Simulation summary

We ran DFT (PBEsol) on the (10-10) facet of lutetium monosulfide (LuS) (P6_3/mmc, no. 194) (15.7 Å thin film) and found that its average nearest-neighbor distance is 2.662 angstrom, its height difference between the highest and lowest nuclei in the film is 14.50 angstrom and its shortest interatomic distance is 2.619 angstrom.

When the Cu2Ni (111) surface (Fm-3m, no. 225) (19.0 Å thin film) is calculated with DFT (PBE), the average nearest-neighbor distance is 2.361 angstrom, the height difference between the highest and lowest nuclei in the film is 16.88 angstrom and the shortest interatomic distance is 2.287 angstrom.

We ran DFT (PBE) on the Cd2HgSeTe2 (010) surface (Imm2, no. 44) (9.2 Å thin film) and found that its average nearest-neighbor distance is 2.735 angstrom, its height difference between the highest and lowest nuclei in the film is 7.400 angstrom and its shortest interatomic distance is 2.640 angstrom.

When the TaV (100) surface (Cmmm, no. 65) (8.0 Å thin film) is calculated with DFT (PBE), the average nearest-neighbor distance is 2.606 angstrom, the height difference between the highest and lowest nuclei in the film is 6.193 angstrom and the shortest interatomic distance is 2.536 angstrom.

When a thin (100)-oriented layer of GePt2Si (thickness t ≈ 7 Å (ordered-cell indices), Zr substitution at the outermost Ge sites) is calculated with DFT-LDA, the average nearest-neighbor distance is 2.435 angstrom, the z_max − z_min of the atomic positions is 5.786 angstrom and the distance from a substituted site to the nearest host atom in the film is 2.625 angstrom.

We ran DFT (PBEsol) on the (010) surface of InAlP2 (Pmc21) (13.8 Å film) and found that its average nearest-neighbor distance is 2.411 angstrom, its height difference between the highest and lowest nuclei in the film is 11.86 angstrom and its shortest interatomic distance is 2.384 angstrom.

When the (110) surface of IrRhAl2 (P4/mmm) (10.5 Å film) is calculated with r2SCAN meta-GGA, the average nearest-neighbor distance is 2.537 angstrom, the height difference between the highest and lowest nuclei in the film is 8.630 angstrom and the shortest interatomic distance is 2.492 angstrom.

We ran DFT (PBEsol) on the CdTi (100) surface (P4/nmm, no. 129) (8.6 Å thin film) and found that its average nearest-neighbor distance is 2.762 angstrom, its height difference between the highest and lowest nuclei in the film is 6.841 angstrom and its shortest interatomic distance is 2.654 angstrom.

We ran DFT (PBEsol) on the CuSbSr (11-20) surface (P6_3/mmc, no. 194) (6.7 Å thin film) and found that its average nearest-neighbor distance is 2.735 angstrom, its height difference between the highest and lowest nuclei in the film is 4.774 angstrom and its shortest interatomic distance is 2.480 angstrom.

We ran DFT (PBEsol) on a (001) film of TiCu2 (about 9 Å thick (on the ordered crystal's own axes), with Si for the outermost Cu) and found that its average nearest-neighbor distance is 2.532 angstrom, its z_max − z_min of the atomic positions is 6.888 angstrom and its distance from a substituted site to the nearest host atom in the film is 2.528 angstrom.

When the AlN3ScY (11-20) surface (P3m1, no. 156) (4.8 Å thin film) is calculated with DFT (PBEsol), the average nearest-neighbor distance is 2.048 angstrom, the height difference between the highest and lowest nuclei in the film is 3.458 angstrom and the shortest interatomic distance is 1.858 angstrom.

We ran DFT-LDA on the As2In3P (010) surface (Imm2, no. 44) (6.3 Å thin film) and found that its average nearest-neighbor distance is 2.556 angstrom, its height difference between the highest and lowest nuclei in the film is 4.720 angstrom and its shortest interatomic distance is 2.535 angstrom.

When the (110) surface of MoNiSi (F-43m) (5.9 Å film) is calculated with DFT (PBE), the average nearest-neighbor distance is 2.377 angstrom, the height difference between the highest and lowest nuclei in the film is 4.057 angstrom and the shortest interatomic distance is 2.324 angstrom.

When the (001) surface of ZrTiO4 (C2/m) (14.5 Å film) is calculated with DFT (PBEsol), the average nearest-neighbor distance is 1.932 angstrom, the height difference between the highest and lowest nuclei in the film is 13.07 angstrom and the shortest interatomic distance is 1.806 angstrom.

When the beta-AlGaO3 (100) surface (5.8 Å thin film) is calculated with DFT-LDA, the average nearest-neighbor distance is 1.825 angstrom, the height difference between the highest and lowest nuclei in the film is 3.989 angstrom and the shortest interatomic distance is 1.809 angstrom.

When the B27 titanium monosilicide (100) surface (6.5 Å thin film) is calculated with DFT (PBEsol), the average nearest-neighbor distance is 2.428 angstrom, the height difference between the highest and lowest nuclei in the film is 4.800 angstrom and the shortest interatomic distance is 2.364 angstrom.

We ran DFT (PBEsol) on the AgBrClCu (11-20) surface (P3m1, no. 156) (4.0 Å thin film) and found that its average nearest-neighbor distance is 2.299 angstrom, its height difference between the highest and lowest nuclei in the film is 2.473 angstrom and its shortest interatomic distance is 2.200 angstrom.

When a (001) film of CuZr2 (about 11 Å thick, with Ti for the outermost Zr) is calculated with DFT (PBEsol), the average nearest-neighbor distance is 2.690 angstrom, the z_max − z_min of the atomic positions is 8.338 angstrom and the distance from a substituted site to the nearest host atom in the film is 2.592 angstrom.

We ran DFT (PBEsol) on the CuNb (10-10) surface (P6_3/mmc, no. 194) (10.3 Å thin film) and found that its average nearest-neighbor distance is 2.383 angstrom, its height difference between the highest and lowest nuclei in the film is 7.850 angstrom and its shortest interatomic distance is 2.220 angstrom.

We ran DFT (PBEsol) on the (001) facet of manganese sulfide (MnS) (Fm-3m, no. 225) (12.4 Å thin film) (remark: not the ground state) and found that its average nearest-neighbor distance is 2.437 angstrom, its height difference between the highest and lowest nuclei in the film is 10.04 angstrom and its shortest interatomic distance is 2.385 angstrom.

We ran DFT (PBE) on the (001) surface of CoGa2 (P4/mmm) (11.4 Å film) and found that its average nearest-neighbor distance is 2.508 angstrom, its height difference between the highest and lowest nuclei in the film is 8.780 angstrom and its shortest interatomic distance is 2.506 angstrom.

We ran DFT (PBEsol) on the (001) surface of NiWO4 (P2/c) (9.8 Å film) and found that its average nearest-neighbor distance is 1.845 angstrom, its height difference between the highest and lowest nuclei in the film is 9.030 angstrom and its shortest interatomic distance is 1.764 angstrom.

When the (100) surface of ThFe2CSi (Cmcm) (5.8 Å film) is calculated with DFT (PBEsol), the average nearest-neighbor distance is 2.047 angstrom, the height difference between the highest and lowest nuclei in the film is 3.937 angstrom and the shortest interatomic distance is 1.747 angstrom.

We ran DFT (PBEsol) on the (11-20) surface of FeCoSi4 (R-3m) (3.8 Å film) (remark: doubtful) and found that its average nearest-neighbor distance is 2.270 angstrom, its height difference between the highest and lowest nuclei in the film is 2.073 angstrom and its shortest interatomic distance is 2.264 angstrom.